DFT results

cubic tantalum (Im-3m), vacancy-mediated calcium diffusion, replacing tantalum, with a tantalum-site vacancy as its partner; optB86b-vdW on r²SCAN geometries (remark: the same calculation in r2SCAN missed its lab check on differences between solutes; may not be converged with the cell's size); Q with thermal equilibrium vacancies: 3.12 eV; diffusion activation energy at constant vacancy concentration: -0.06 eV